First-principles data

NbNi₂Ag (P4/mmm, no. 123) by MACE-MPA-0 (machine-learned potential) → formation energy from the elements -0.02 eV atom⁻¹
K₂CrH₅ (P4/mmm, no. 123) by HSE06 hybrid DFT (remark: not the ground state) → formation energy from the elements -0.24 eV atom⁻¹
PtAu5 (Cmmm) by SevenNet-l3i5 (machine-learned potential) → formation energy from the elements 0.04 eV atom⁻¹
BaSrLa₂Au₈ (Immm, no. 71) by vdW-DF (remark: doubtful: it includes the strain energy of another functional's geometry) → formation energy from the elements -0.82 eV atom⁻¹
In₄Al₂N₅P (P3m1, no. 156) by r2SCAN meta-GGA → formation energy from the elements -0.39 eV atom⁻¹
Cd₈S₃SeTe₄ (P3m1, no. 156) by BLYP (remark: doubtful: it includes the strain energy of another functional's geometry) → formation energy from the elements -0.54 eV atom⁻¹
Sc₂HfN₂ (Immm, no. 71) by MACE-MPA-0 (machine-learned potential) → formation energy from the elements -1.57 eV atom⁻¹
CuAg (I4₁/amd, no. 141) by r2SCAN+SOC → formation energy from the elements 0.13 eV atom⁻¹
LaNaOSe (P4/nmm, no. 129) by BLYP (remark: doubtful: it includes the strain energy of another functional's geometry) → formation energy from the elements -2.41 eV atom⁻¹
CdMg2Zn2S2Te3 (Cm) by r2SCAN+rVV10 → formation energy from the elements -0.87 eV atom⁻¹
BaLaCu₂Sb₂ (P3̄m1, no. 164) by HSE06 hybrid DFT (remark: doubtful: it includes the strain energy of another functional's geometry) → formation energy from the elements -0.91 eV atom⁻¹
K₂PdO₂ (Cmc2₁, no. 36) by MS-B86bl → formation energy from the elements -0.94 eV atom⁻¹
MgGa₄P₄S (R3m, no. 160) by DFT-LDA (remark: doubtful: it includes the strain energy of another functional's geometry) → formation energy from the elements -0.59 eV atom⁻¹
MgLaPd2 (P4/mmm) by r2SCAN+SOC → formation energy from the elements -0.69 eV atom⁻¹
SnGe₄Se₄Te (R3m, no. 160) by r2SCAN meta-GGA → formation energy from the elements -0.17 eV atom⁻¹
Ag5Cu (Pmmm) by vdW-DF-cx (remark: doubtful: it includes the strain energy of another functional's geometry) → formation energy from the elements 0.05 eV atom⁻¹
K₂CaPbO₄ (P2/m, no. 10) by DFT-LDA (remark: doubtful: it includes the strain energy of another functional's geometry) → formation energy from the elements -1.99 eV atom⁻¹
NbWSnP (Imm2) by GGA-PBEsol → formation energy from the elements -0.21 eV atom⁻¹
Pb₃SnSeTe₃ (P4/mmm, no. 123) by r2SCAN meta-GGA → formation energy from the elements -0.47 eV atom⁻¹
Ba₂IrZnN (P4/mmm, no. 123) by BEEF-vdW → formation energy from the elements -0.46 eV atom⁻¹
YTl₂BiSe₄ (P2/m, no. 10) by GGA-PBEsol → formation energy from the elements -0.89 eV atom⁻¹
MgNiO2 (Pmmm) by r2SCAN meta-GGA → formation energy from the elements -2.09 eV atom⁻¹
LaGe₂Al₂ (I4/mmm, no. 139) by HSE06 hybrid DFT (remark: doubtful: it includes the strain energy of another functional's geometry) → formation energy from the elements -0.45 eV atom⁻¹
Ga₃As₂Sb (P31m, no. 157) by r2SCAN meta-GGA → formation energy from the elements -0.35 eV atom⁻¹
KNaRbIrH₆ (F4̄3m, no. 216) by r2SCAN meta-GGA → formation energy from the elements -0.39 eV atom⁻¹
Ga₃In₂Bi₃Sb₂ (C2, no. 5) by r2SCAN meta-GGA → formation energy from the elements -0.11 eV atom⁻¹
BaHgAsH (P4/nmm) by r2SCAN meta-GGA → formation energy from the elements -0.60 eV atom⁻¹
Zr₆CN₅ (P3̄m1, no. 164) by mBEEF → formation energy from the elements -1.73 eV atom⁻¹
Pt₂ZnAl (P4/mmm, no. 123) by optB88-vdW → formation energy from the elements -0.75 eV atom⁻¹
V4C3 (Cmmm) by SCAN+rVV10 → formation energy from the elements -0.60 eV atom⁻¹
HfTiSn2C4 (P3m1) by optB86b-vdW (remark: doubtful: it includes the strain energy of another functional's geometry) → formation energy from the elements 0.28 eV atom⁻¹
LiAlTe2 (I-42d) by r2SCAN meta-GGA → formation energy from the elements -0.86 eV atom⁻¹